{"formula": "LiCr(SeO3)2", "sg": "P3", "xc": "r2SCAN+U", "shear elastic modulus [GPa]": 42, "Young modulus [GPa]": 100}
{"formula": "calcium metaborate", "sg": "P63", "xc": "LDA", "shear elastic modulus [GPa]": 87, "Young modulus [GPa]": 223}
{"formula": "MgZnSi2P4", "sg": "Pc", "xc": "r2SCAN+rVV10", "shear elastic modulus [GPa]": 45, "Young modulus [GPa]": 115}
{"formula": "Pt6Si5", "sg": "P21/m", "xc": "r2SCAN", "shear elastic modulus [GPa]": 78, "Young modulus [GPa]": 206}